Measurements on WC (P-6m2) find a mean surface energy of 2.8 J/m². According to r2SCAN+rVV10, rock-salt WC (210) (remark: perhaps lowered by a distortion) has a surface energy of 1.5 J m⁻².